Simulation summary

Within GAM, the cadmium antimonide CdSb2 (Pna2_1) is found to have a computed band gap of 0.46 eV. SrPbZn2O2S2 (P3m1) was studied in rVV10 (remark: doubtful), where its hole mass (harmonic mean over directions) equals 0.573 m_e. Within HSE06, Mg3ZnGe2O8 (P-3m1) (remark: doubtful: it includes the strain energy of another functional's geometry) is found to have a formation energy of -2.19 eV per atom. Within LDA, the hafnium tin selenide HfSn5Se12 (C2) (remark: doubtful: it includes the strain energy of another functional's geometry) is found to have an energy of mixing from SnSe2 and HfSe2 in the Fdd2 structure of 54.53 meV/atom. KLiSnS2 (C2/m) was studied in N12 (remark: doubtful: it includes the strain energy of another functional's geometry), where its formation energy equals -0.86 eV per atom. C1 N1 Na1 O1 (R3m) (at 7.5 GPa) was studied in r²SCAN+rVV10, where its hole mass (harmonic mean over directions) equals 1.811 m_e. Within PET-OMat-S (machine-learned potential), Ca2 F2 S1 (P-3m1) (+3% shear strain between [0001] and [1-100]) is found to have an energy relative to the unstrained cell of 2.237 meV/atom and a shear stress of 1.335 GPa. Ge1 Li2 Se3 (Imm2) was studied in PBEsol+D3, where its lowest optical phonon at the zone centre (negative if imaginary) equals 33.92 cm⁻¹. iron (Fm-3m) was studied in PET-OMAD-S (machine-learned potential), where its bulk modulus equals 300 GPa. As measured, Fe (Im-3m) has a bulk modulus of 160 GPa (approximate). Within HSE03, Hf2 N2 Te1 (Immm) is found to have a computed smallest direct gap of 1.389 eV. spinel magnesium orthogermanate was studied in WC, where its computed band gap equals 2.90 eV. In the lab, Mg2GeO4 (spinel, Fd-3m) shows an optical gap of 5.1 eV (film, spectroscopic ellipsometry). Within MACE-MPA-0 (machine-learned potential), Pb3CGe2 (I-4m2) is found to have a shear modulus (Hill average) of 16.95 GPa, a Young's modulus (Hill average) of 45.29 GPa, an elastic constant C11 of 77.13 GPa, an elastic constant C12 of 27.21 GPa, an elastic constant C13 of 38.21 GPa and an elastic constant C33 of 54.70 GPa. Within vdW-DF3-opt2, S4 Se2 Sn3 (Cm) is found to have a computed band gap of 0.78 eV. the titanium iridium silicide Ti2IrSi5 (C222) was studied in PET-OMat-S (machine-learned potential) (remark: without LO-TO splitting), where its highest zone-center phonon frequency equals 424 cm⁻¹. Within PBEsol, TaRu5 intermetallic (Cmmm) is found to have a formation energy of -0.08 eV per atom. Within r²SCAN, InSnSb (P63mc) (remark: doubtful) is found to have a density of states within about 0.2 eV of the Fermi level of 0.374 states/eV per atom. Within PET-OMat-S+D3(BJ) (machine-learned potential), zinc sulphide (R-3m) is found to have a highest zone-centre vibration of the computed cell of 359.6 cm⁻¹. Nb1 Pt2 S6 Se2 Ta1 (Cm) (-3% biaxial strain in the (001) plane) was studied in rVV10, where its lattice constant a equals 11.13 Å, its lattice constant b equals 6.856 Å, its lattice constant c equals 8.269 Å, its density equals 7.178 g/cm³, its mean distance to the nearest neighbour equals 2.449 Å and its shortest distance from Nb to its first shell of neighbours equals 2.384 Å. Within MACE-MPA-0+D3(BJ) (machine-learned potential), S4 Sc4 Se1 Te1 (Imm2) (remark: without LO-TO splitting) is found to have a highest zone-center phonon frequency of 357 cm⁻¹. As2 Ga2 In1 Sb1 (Imm2) was studied in HSE06, where its volume equals 26.7 Å³ per atom. Within r²SCAN+D4, the copper silver aluminum bromide CuAgAl2Br8 (C2) is found to have a volume of 30.2 Å³ per atom. Within PBEsol+SOC, the barium nickel tin oxide BaNi2Sn2O7 (I4/mmm) (remark: not the ground state) is found to have a computed band gap of 0.00 eV. ordered W0.5Mo0.5C (Amm2) was studied in MS-PBEl (remark: doubtful: it includes the strain energy of another functional's geometry), where its formation energy equals -0.10 eV per atom. Mo3Au2 intermetallic (I4/mmm) was studied in PET-OMAD-S (machine-learned potential), where its elastic constant C44 equals 104.1 GPa, its Poisson's ratio (Hill average) equals 0.355, its longitudinal speed of sound in a polycrystal equals 4.758 km/s, its transverse speed of sound in a polycrystal equals 2.253 km/s and its elastic Debye temperature equals 300.1 K. Within PBEsol, ordered Sn0.25Ge0.125Si0.625 (P-42m) (+1.5% uniaxial strain along [110]) is found to have a volume of 23.8 Å³ per atom. Within r²SCAN, magnesium sesquicarbide (C2/m) is found to have a computed band gap of 1.86 eV. Within RPA@r²SCAN, NaIrSe2 (P-3m1) is found to have a formation energy of -0.73 eV per atom. Within r²SCAN, ZrRuN (P4/nmm) is found to have a volume of 12.8 Å³ per atom. Within PBEsol, V3Mn2Fe intermetallic (P4/mmm) is found to have a net magnetic moment of 0.06 μB per atom. gallium vanadate (C2/m) was studied in r²SCAN, where its density equals 4.518 g/cm³, its mean distance to the nearest neighbour equals 1.771 Å, its lattice constant a equals 12.03 Å, its lattice constant b equals 3.615 Å, its lattice constant c equals 6.549 Å and its β of the conventional cell equals 107.6 °. the barium strontium zinc phosphide BaSrZnP2 (Cmc2_1) was studied in r²SCAN, where its lattice constant a equals 4.295 Å, its lattice constant b equals 16.72 Å, its lattice constant c equals 7.505 Å, its density equals 4.342 g/cm³ and its mean distance to the nearest neighbour equals 2.744 Å. Within PET-OMAD-S (machine-learned potential), RbCdP (P63/mmc) is found to have a formation energy of -0.33 eV per atom.